Simulation summary

Compound & Space group & Theory & Result \\
\hline
InSb3Se6 & No. 11 & r2SCAN+rVV10 shifted to the HSE06 gap & n(0) 3.59; electronic contribution to the dielectric constant 12.9; index of refraction at 589 nm 4.30; optical birefringence (λ → ∞) 0.449; optical birefringence at 589 nm 0.806; photon energy at which the direct absorption coefficient reaches 1 μm⁻¹ 0.68 eV \\
Ba3CaP2Br2 & No. 8 & r2SCAN+rVV10 shifted to the HSE06 gap & n(0) 2.31; electronic contribution to the dielectric constant 5.33; index of refraction at 589 nm 2.72; optical birefringence (λ → ∞) 0.028; optical birefringence at 589 nm 0.156; photon energy at which the direct absorption coefficient reaches 1 μm⁻¹ 2.03 eV \\
Cs2NiCo3F12 & No. 12 & r2SCAN+U shifted to the HSE06 gap & n(0) 1.63; electronic contribution to the dielectric constant 2.66; index of refraction at 589 nm 1.74; optical birefringence (λ → ∞) 0.096; optical birefringence at 589 nm 0.195; photon energy at which the direct absorption coefficient reaches 1 μm⁻¹ 2.25 eV \\
Mg3PN & No. 11 & r2SCAN shifted to the HSE06 gap & n(0) 2.41; electronic contribution to the dielectric constant 5.79; index of refraction at 589 nm 2.61; optical birefringence (λ → ∞) 0.086; optical birefringence at 589 nm 0.103; photon energy at which the direct absorption coefficient reaches 1 μm⁻¹ 2.46 eV \\
Rb2NaInH6 & Fm-3m & r2SCAN shifted to the HSE06 gap & n(0) 1.83; electronic contribution to the dielectric constant 3.34; index of refraction at 589 nm 1.89; photon energy at which the direct absorption coefficient reaches 1 μm⁻¹ 4.46 eV; calculated offset of the absorption onset above the band gap 2.27 eV; photon energy at which the direct absorption coefficient reaches 10 μm⁻¹ 5.19 eV \\
YAm2TaO6 & P21/c & r2SCAN shifted to the HSE06 gap & n(0) 2.56; electronic contribution to the dielectric constant 6.54; index of refraction at 589 nm 3.33; optical birefringence (λ → ∞) 0.087; optical birefringence at 589 nm 0.082; photon energy at which the direct absorption coefficient reaches 1 μm⁻¹ 1.76 eV \\
Pt2Ga2O7 & No. 227 & r2SCAN shifted to the HSE06 gap & n(0) 2.50; electronic contribution to the dielectric constant 6.25; index of refraction at 589 nm 2.60; Abbe number 21; photon energy at which the direct absorption coefficient reaches 1 μm⁻¹ 4.41 eV; calculated offset of the absorption onset above the band gap 0.04 eV \\
Cs3RbNa2As2 & No. 156 & r2SCAN+rVV10 shifted to the HSE06 gap & n(0) 2.63; electronic contribution to the dielectric constant 6.89; index of refraction at 589 nm 3.25; optical birefringence (λ → ∞) 0.081; optical birefringence at 589 nm 0.124; photon energy at which the direct absorption coefficient reaches 1 μm⁻¹ 1.19 eV \\
Na4TbY3Te8 & No. 166 & r2SCAN+rVV10 shifted to the HSE06 gap & n(0) 2.61; electronic contribution to the dielectric constant 6.79; index of refraction at 589 nm 2.94; optical birefringence (λ → ∞) 0.161; optical birefringence at 589 nm 0.295; photon energy at which the direct absorption coefficient reaches 1 μm⁻¹ 2.83 eV \\
Na3MgIr2O6 & No. 12 & r2SCAN shifted to the HSE06 gap & n(0) 2.45; electronic contribution to the dielectric constant 5.98; optical birefringence (λ → ∞) 0.901; optical birefringence at 589 nm 0.820; photon energy at which the direct absorption coefficient reaches 1 μm⁻¹ 1.58 eV; calculated offset of the absorption onset above the band gap 0.00 eV \\
YBiO4 & No. 88 & r2SCAN shifted to the HSE06 gap & n(0) 2.24; electronic contribution to the dielectric constant 5.01; index of refraction at 589 nm 2.40; optical birefringence (λ → ∞) 0.096; optical birefringence at 589 nm 0.106; photon energy at which the direct absorption coefficient reaches 1 μm⁻¹ 2.54 eV \\
(NH4)2S5 & No. 14 & r2SCAN+rVV10 shifted to the HSE06 gap & n(0) 2.07; electronic contribution to the dielectric constant 4.29; index of refraction at 589 nm 2.17; optical birefringence (λ → ∞) 0.186; optical birefringence at 589 nm 0.243; Abbe number 13 \\
CsK2TaPo4 & No. 121 & r2SCAN shifted to the HSE06 gap + spin-orbit coupling & n(0) 2.55; electronic contribution to the dielectric constant 6.52; index of refraction at 589 nm 2.90; optical birefringence (λ → ∞) 0.037; optical birefringence at 589 nm 0.107; photon energy at which the direct absorption coefficient reaches 1 μm⁻¹ 1.22 eV \\
C4H12AgNSe5 & No. 9 & r2SCAN+rVV10 shifted to the HSE06 gap & n(0) 2.17; electronic contribution to the dielectric constant 4.69; index of refraction at 589 nm 2.48; optical birefringence (λ → ∞) 0.238; optical birefringence at 589 nm 0.682; photon energy at which the direct absorption coefficient reaches 1 μm⁻¹ 2.00 eV \\
Na2PaTe3 & No. 12 & r2SCAN+rVV10 shifted to the HSE06 gap & n(0) 2.40; electronic contribution to the dielectric constant 5.76; index of refraction at 589 nm 2.56; optical birefringence (λ → ∞) 0.110; optical birefringence at 589 nm 0.147; photon energy at which the direct absorption coefficient reaches 1 μm⁻¹ 2.36 eV \\
RbCeS2Cl & P21/m & r2SCAN+rVV10 shifted to the HSE06 gap & n(0) 2.16; electronic contribution to the dielectric constant 4.68; index of refraction at 589 nm 2.40; optical birefringence (λ → ∞) 0.367; optical birefringence at 589 nm 0.569; photon energy at which the direct absorption coefficient reaches 1 μm⁻¹ 2.57 eV \\